(0001)-oriented β-Si3N4 with 6.0 NH2 and 6.0 NH surface species per nm², band of the antisymmetric N-H stretch of hydrogen-bonded NH2 bonded to Si (one mode per cell) at the reacting site after the step N-H* + Si(nPr)(OMe)3 → N-Si(nPr)(OMe)2* + MeOH, cell area 1.5 nm²
functional: rev-vdW-DF2
remark: not checked against measurements; the product may have lower forms
per-cell infrared absorption intensity for light polarized normal to the surface: 12 km/mol

Si(100)-(2×1):H with one H bonded to each Si of every dimer, band of the bend of CH bonded to two C and Ru (the 4th highest in wavenumber of 5 such; 4 modes per cell) at the reacting site after the step Si-H* + Ru(EtCp)(dmpd) → Si-Ru(EtCp)* + Hdmpd (dmpd = 2,4-dimethylpentadienyl), cell area 1.2 nm²
functional: rev-vdW-DF2
remark: not checked against measurements; the product may have lower forms
per-cell infrared absorption intensity for light polarized normal to the surface: 3.4 km/mol

α-cristobalite SiO2(101) with OSi(CH3)3 and OH surface densities of 2.4 and 2.4 nm⁻², respectively, band of the symmetric C-H stretch of CH3 bonded to Si (3 modes per cell) at the reacting site before the step O-H* + HfCl4 → O-HfCl3* + HCl, cell area 1.6 nm²
functional: r²SCAN+rVV10
remark: not checked against measurements; one of several forms of this termination
per-cell infrared absorption intensity for light polarized normal to the surface: 4.1 km/mol

hydroxylated (-111) surface of monoclinic HfO2 with 2.3 terminal OH/nm² and 2.3 bridging OH/nm², band of the C-C stretch of CH3 bonded to C (mixed with the C-C stretch of CH2 bonded to C and Si; one mode per cell) at the reacting site after the step O-H* + Si(nPr)Cl3 → O-Si(nPr)Cl2* + HCl, cell area 1.3 nm²
functional: r²SCAN+rVV10
remark: not checked against measurements; the product may have lower forms
per-cell infrared absorption intensity for light polarized normal to the surface: 0.1 km/mol